Formula & Space group & Case & Functional & Result \\
\hline
Pt4VTa3 & Fmm2, orthorhombic & - & SevenNet-0 (machine-learned potential) & volume per atom 16.2 Å³/atom \\
Zn3Pd2PtZr3 & P31m, trigonal & In_Pd defect, 1 in every 6 substituted & HSE12 & density of states within about 0.4 eV of the Fermi energy 0.443 states/eV per atom \\